{"formula": "Ca4Mg2Sb3As", "sg": "#8", "xc": "PET-MAD-S 1.6 (machine-learned potential)", "remark": "without LO-TO splitting", "highest zone-center phonon frequency [cm⁻¹]": 280}